| Crystal | Theory | Formation energy from the elements [eV atom⁻¹] |
|---|---|---|
| benitoite-type BaSi<sub>4</sub>O<sub>9</sub> | r²SCAN | -3.14 |